{"compound": "MgCd2Zn3O6", "space_group": "C2", "system": "(100) surface, 10.1 Å film", "method": "DFT-PBE", "surface energy σ [J/m^2]": 0.78}
{"compound": "ordered Mg0.25Cd0.25Zn0.5O", "space_group": "#38", "method": "DFT-PBE", "modulus of rigidity (Hill average) [GPa]": 29.18, "Hill-averaged Young's modulus [GPa]": 80.05}
{"compound": "diamond cubic elemental silicon", "space_group": "#227", "system": "neutral vacancy, relative to the pure elements, supercell of 32 atoms", "method": "DFT-PBEsol", "formation enthalpy [eV]": 3.71, "experiment": "Si (Fd-3m): vacancy formation energy 3.6 eV (error 0.2 eV)"}
{"compound": "WSeTe", "space_group": "#164", "system": "two-dimensional structure, 2L", "method": "DFT (LDA)", "ionization energy [eV]": 4.28}
{"compound": "ordered Ta0.75Nb0.25", "space_group": "#65", "method": "DFT-PBE", "computed band gap [eV]": 0.00}
{"compound": "YScAl2N4", "space_group": "#65", "method": "SevenNet-l3i5 (machine-learned potential)", "highest zone-center phonon frequency of the computed cell [1/cm]": 736.8}
{"compound": "rock-salt CsCl", "space_group": "Fm-3m", "system": "(001) surface, 10.6 Å film", "method": "rVV10", "electron affinity [eV]": 1.54}
{"compound": "MgCd3O4", "space_group": "Pm-3m", "method": "PBE+D3", "bulk elastic modulus [GPa]": 129}